Calculated properties

PBEsol on HSE06 geometries gives Cr on Ti's site in rutile TiO2 [P42/mnm] (charge -1, spin 3/2, about D2h symmetry, nucleus: Cr with 6 O at 1.98 to 2.00 Å, part of the defect and with the most spin) (remark: transition-metal guests' couplings missed their lab check; the orbital term is left out, and may be large) an isotropic ⁵³Cr hyperfine coupling a of 25.9 MHz and an axial ⁵³Cr hyperfine coupling b (A∥ = a + 2b) of 0.91 MHz.
DD-PBE0 on HSE06 geometries gives Au on Si's site next to interstitial Cr in diamond cubic Si [Fd-3m] (charge 0, spin 3/2, about C3v symmetry, nucleus: Cr with 9 Si at 2.51 to 2.75 Å and 1 Au at 2.61 Å, part of the defect and with the most spin) (remark: transition-metal guests' couplings missed their lab check; may be spin-contaminated; sensitive to the k-mesh; the orbital term is left out, and may be large) an isotropic ⁵³Cr hyperfine coupling a of 9.94 MHz and an axial ⁵³Cr hyperfine coupling b (A∥ = a + 2b) of 1.17 MHz.